Simulation summary

Be<sub>12</sub>Mo in #139 by r2SCAN → distance between nearest beryllium atoms 2.10 Å, first-neighbor distance r(Mo–Be) 2.53 Å